First-principles data

transition-state theory on optB88-vdW//r2SCAN+rVV10 predicts that the reaction OH* + Si(OH)(OtBu)3 → C12H27O4Si* + H2O (Si(OH)(OtBu)3 = tris(tert-butoxy)(hydroxy)silane) on methylated amorphous SiO2 (a model of SiOCH), with 2.8 Si-CH3 and 1.4 OH per nm² (1.45 nm² cell, gas at 10 Pa) (remark: r2SCAN+rVV10 missed its lab check on sticking probabilities; one patch of a glass that a learned potential made; the slab may have a lower form; with estimated vibrations) has a log10 of the rate constant of the reaction from the adsorbed state in s⁻¹ (250 °C) of -1.9.